DFT results

N occupying the oxygen site in a-InGaZnO4, q = 0, d(N–In) = 2.09, 2.10, 2.15 Å
functional: r2SCAN
remark: a learned potential made the glass
Bader charge of that N: -1.11 e